[DFT (r2SCAN)] Ru₂Mo₃Cr (space group R3̄m), (112̄0) plane strained biaxially by +2.4%: average volume per atom = 15 A^3/atom
[BEEF-vdW] Pb2Fe2OS2F2 (space group I4/mmm), -2% biaxial strain in the (001) plane: average volume per atom = 17 A^3/atom